Computed values

DFT (PBEsol) gives ZrGeSiN4 (No. 74) (remark: without LO-TO splitting) a highest Γ-point phonon frequency of 864 cm^-1. rVV10 gives WReS3Te (P3m1) (remark: without LO-TO splitting) a highest Γ-point phonon frequency of 405 cm^-1. DFT (PBEsol) gives ordered InSb0.25P0.75 (No. 221) (remark: without LO-TO splitting) a highest Γ-point phonon frequency of 210 cm^-1. DFT (PBEsol) predicts that BaAl2Te4 (No. 97) (remark: without LO-TO splitting) has a highest Γ-point phonon frequency of 343 cm^-1. hybrid DFT (HSE06) gives InZrCu4 (F-43m) (remark: without LO-TO splitting) a highest Γ-point phonon frequency of 290 cm^-1. DFT (r2SCAN) predicts that HgIn4As4S (No. 160) (remark: without LO-TO splitting) has a highest Γ-point phonon frequency of 307 cm^-1. GFN1-xTB (tight binding) gives B2AsN (No. 115) (+0.5% equibiaxial strain in (001)) (remark: without LO-TO splitting) a highest Γ-point phonon frequency of 850 cm^-1. DFT (r2SCAN) gives TaRu2In (Fm-3m) (remark: without LO-TO splitting) a highest Γ-point phonon frequency of 231 cm^-1. DFT-LDA predicts that YSeI (No. 59) (-3% (001) biaxial strain, out-of-plane dimension fixed) (remark: without LO-TO splitting) has a highest Γ-point phonon frequency of 249 cm^-1. DFT (r2SCAN) gives Ca4SnN4 (No. 2) (keeping the Ca4TiN4 lattice) (remark: without LO-TO splitting) a highest Γ-point phonon frequency of 681 cm^-1. hybrid DFT (HSE06) predicts that ordered Ba0.25Sr0.75S (No. 123) (remark: without LO-TO splitting) has a highest Γ-point phonon frequency of 256 cm^-1. DFT (PBEsol) predicts that Rb2PdH6 (Fm-3m) (remark: without LO-TO splitting) has a highest Γ-point phonon frequency of 1949 cm^-1.